Calculated properties

ordered Zr0.25Ti0.75Zn2 in P3m1, copper-for-zinc substitution (site 1 of 4), 1/24 substitution
functional: PBEsol
density of states within about 0.4 eV of the Fermi level: 0.717 states/eV per atom
spin polarisation near the Fermi level: -9.80 %
net spin moment of the cell: 13.87 μB
largest spin moment on one atom: 1.131 μB

Pb1 Pd2 Sc2 in P4/mbm, indium-for-lead substitution, 1/6 substitution
functional: r2SCAN+SOC
density of states within about 0.4 eV of the Fermi level: 0.529 states/eV per atom